DFT results

[transition-state theory on optB88-vdW//r2SCAN+rVV10] methylated amorphous SiO2 (a model of SiOCH), with 2.8 Si-CH3 and 1.4 OH per nm², tetrakis(dimethylamido)titanium adsorbed, 1.45 nm² cell, gas at 10 Pa (remark: not checked against measurements; one patch of a glass that a learned potential made; the slab may have a lower form): log10 of the equilibrium fractional coverage by the intact molecule, ignoring reactions (250 °C) = -4.9
[transition-state theory on optB88-vdW//r2SCAN+rVV10] amorphous Si3N4 with 4.3 NH2 and 4.3 NH per nm², (2,4-dimethylpentadienyl)(ethylcyclopentadienyl)ruthenium adsorbed on a full inhibitor layer of acetylacetone (enol) (bound by Hacac + NH2* → C5H7O2* + NH3; 3.4 per nm²), 1.16 nm² cell, gas at 10 Pa (remark: not checked against measurements; one patch of a glass that a learned potential made; the slab has a lower form; with estimated vibrations): log10 of the equilibrium fractional coverage by the intact molecule, ignoring reactions (250 °C) = -6.8